* PdPt2Te6, thin film exposing the (11-20) face, thickness ≈ 10 Å, indexed as {10-10} in the underlying hexagonal cell, S substituted for the outermost Te: HSE DOS within ~0.2 eV of EF 0.303 states/eV per atom